NbWSi₄ (niobium tungsten silicide) (P2₁/m), (010) face, 6.9 Å thick; DFT-PBE; electronic density of states near the Fermi level (within about 0.2 eV): 0.664 states/eV per atom
Nb₄CN₂ (I-4m2); DFT-PBE; electronic density of states near the Fermi level (within about 0.2 eV): 0.468 states/eV per atom
HfMoSi (hafnium molybdenum silicide) (Pnma), (001) face, 8.1 Å thick; DFT-PBEsol; electronic density of states near the Fermi level (within about 0.2 eV): 0.618 states/eV per atom
CuCrBr₄ (copper chromium bromide) (P2/m), ultrathin sheet, thickness 1 layer; r2SCAN+rVV10; electronic density of states near the Fermi level (within about 0.2 eV): 0.626 states/eV per atom; electron spin polarization in an energy window around EF: -1.92 %; largest single-site spin moment (m_max): 2.986 Bohr magnetons
PdIr intermetallic (R-3m), (10-11) face, 9.4 Å thick; DFT-r2SCAN; electronic density of states near the Fermi level (within about 0.2 eV): 1.221 states/eV per atom
(11-20) ScTiCN surface (R3m), 7.8 Å thick; DFT-PBE; electronic density of states near the Fermi level (within about 0.2 eV): 0.265 states/eV per atom
YPtGa₃ intermetallic (I-4m2), (100) face, 8.1 Å thick; DFT-r2SCAN; electronic density of states near the Fermi level (within about 0.2 eV): 0.422 states/eV per atom
Ni₂GeSi (P2₁/m); DFT (LDA); electronic density of states near the Fermi level (within about 0.2 eV): 0.309 states/eV per atom
(111) L12 Pd₃Fe surface, 9.0 Å thick; LDA (VWN); electronic density of states near the Fermi level (within about 0.2 eV): 0.944 states/eV per atom; electron spin polarization in an energy window around EF: -49.30 %; largest single-site spin moment (m_max): 3.283 Bohr magnetons
Ag (C2/m); PBE+D3(BJ); electronic density of states near the Fermi level (within about 0.2 eV): 0.274 states/eV per atom; average Fermi velocity: 13.91 10⁵ m/s
MoRuP (P-62m), (10-10) surface, 5.2 Å film; r2SCAN+rVV10; electronic density of states near the Fermi level (within about 0.2 eV): 1.134 states/eV per atom
Mn₂AuAl intermetallic (Pmmm), (110) face, 9.0 Å thick; WC; electronic density of states near the Fermi level (within about 0.2 eV): 0.841 states/eV per atom; electron spin polarization in an energy window around EF: -51.39 %; largest single-site spin moment (m_max): 3.437 Bohr magnetons
LiTiO₂ (lithium titanium oxide) (P4/mmm), (110) face, 10.5 Å thick; DFT-PBEsol; electronic density of states near the Fermi level (within about 0.2 eV): 0.255 states/eV per atom
alpha-AuSe; PBE+D3; electronic density of states near the Fermi level (within about 0.2 eV): 0.186 states/eV per atom
CaAl2C2 (P2/m); DFT-PBE; electronic density of states near the Fermi level (within about 0.2 eV): 0.275 states/eV per atom
Au₂InSnBi₂ intermetallic (R3m), (11-20) face, 7.1 Å thick; DFT-PBEsol (remark: doubtful); electronic density of states near the Fermi level (within about 0.2 eV): 0.414 states/eV per atom